Computed values

Sr2IrZn2 (C2/m) / r²SCAN / orbital-resolved DOS at EF for Sr 4d (eV⁻¹ per Sr atom) 0.48 / orbital-resolved DOS at EF for Ir 5d (eV⁻¹ per Ir atom) 0.37 / orbital-resolved DOS at EF for Zn 3d (eV⁻¹ per Zn atom) 0.009
AgAu2 (Cmcm) / r²SCAN / orbital-resolved DOS at EF for Ag 4d (eV⁻¹ per Ag atom) 0.044 / orbital-resolved DOS at EF for Au 5d (eV⁻¹ per Au atom) 0.074
CaAuZn2Ga (Imm2) / r²SCAN / orbital-resolved DOS at EF for Ca 3d (eV⁻¹ per Ca atom) 0.51 / orbital-resolved DOS at EF for Au 5d (eV⁻¹ per Au atom) 0.091 / orbital-resolved DOS at EF for Zn 3d (eV⁻¹ per Zn atom) 0.011 / orbital-resolved DOS at EF for Ga 4s (eV⁻¹ per Ga atom) 0.049 / orbital-resolved DOS at EF for Ga 4p (eV⁻¹ per Ga atom) 0.68
BaSrCu2P2 (P-3m1) / r²SCAN / orbital-resolved DOS at EF for Ba 5d (eV⁻¹ per Ba atom) 0.32 / orbital-resolved DOS at EF for Sr 4d (eV⁻¹ per Sr atom) 0.080 / orbital-resolved DOS at EF for Cu 3d (eV⁻¹ per Cu atom) 0.039 / orbital-resolved DOS at EF for P 3p (eV⁻¹ per P atom) 0.082